ZB gallium arsenide, Mg(Ga)–V(As), in the q = +2 charge state by DFT-r2SCAN → mean Bader charge on 3 As atoms at 3.1 Å from the defect centre -0.99 e, mean Bader charge on 3 Ga atoms at 3.7 Å from the defect centre 0.60 e, mean Bader charge on 4 As atoms at 4.3 Å from the defect centre -0.65 e, mean Bader charge on 3 Ga atoms at 4.9 Å from the defect centre 0.67 e, mean Bader charge on 3 As atoms at 5.2 Å from the defect centre -0.66 e